{"compound": "chalcopyrite MgSiN2", "space_group": "I-42d", "system": "(110) surface, 8.2 Å film", "method": "TPSS", "remark": "doubtful: it includes the strain energy of another functional's geometry", "E_surf [J m-2]": 2.1}
{"compound": "hexagonal Ti2Zr(10-10) slab", "space_group": "P6/mmm", "system": "film 8.1 angstroms in thickness", "method": "WC", "remark": "doubtful: it includes the strain energy of another functional's geometry", "E_surf [J m-2]": 2.2}
{"compound": "Ti3CN2", "space_group": "Cmmm", "system": "(010) surface, 6.4 Å film", "method": "rev-vdW-DF2", "remark": "doubtful: it includes the strain energy of another functional's geometry", "E_surf [J m-2]": 1.8}
{"compound": "monoclinic ordered Ge0.5Si0.5O2(010) slab", "space_group": "P21/c", "system": "film 8.7 angstroms in thickness", "method": "PBEsol", "remark": "doubtful: it includes the strain energy of another functional's geometry", "E_surf [J m-2]": 1.2}
{"compound": "NiTeSe", "space_group": "P3m1", "system": "(11-20) surface, 7.4 Å film", "method": "PBEsol", "E_surf [J m-2]": 0.8}
{"compound": "cubic AuCdSb(110) slab", "space_group": "F-43m", "system": "film 9.4 angstroms in thickness", "method": "PBE", "E_surf [J m-2]": 0.4}
{"compound": "trigonal InN3Sc2(11-20) slab", "space_group": "P3m1", "system": "film 3.4 angstroms in thickness", "method": "PBE", "remark": "doubtful: it includes the strain energy of another functional's geometry", "E_surf [J m-2]": 1.5}
{"compound": "rhombohedral P2SiZn(11-20) slab", "space_group": "R3m", "system": "film 5.7 angstroms in thickness", "method": "PET-MAD-S 1.6 (machine-learned potential)", "E_surf [J m-2]": 0.8}
{"compound": "trigonal ordered CuIn0.5Al0.5O2(11-20) slab", "space_group": "P-3m1", "system": "film 4.6 angstroms in thickness", "method": "PBE+D3", "remark": "doubtful: it includes the strain energy of another functional's geometry", "E_surf [J m-2]": 1.2}
{"compound": "MgZnO2", "space_group": "R-3m", "system": "(10-10) surface, 4.4 Å film", "method": "SevenNet-0 (machine-learned potential)", "E_surf [J m-2]": 1.7}
{"compound": "Ag", "space_group": "Fm-3m", "system": "(111) surface, 21.5 Å film", "method": "MEAM (force field)", "E_surf [J m-2]": 0.8, "measured": "Ag (Fm-3m): mean surface energy 1.14 J/m² (crystal-vapor)"}
{"compound": "PtNiAlAs", "space_group": "Pmn21", "system": "(100) surface, 5.6 Å film", "method": "PBE", "E_surf [J m-2]": 1.2}